- GeS2 (space group P42/nmc), at 300 K: r2SCAN+rVV10 cubic forces at classical thermal displacements percent of harmonic 16, four phonon percent of heat carrying phonons scattering 9, tunnelling percent of conductivity 1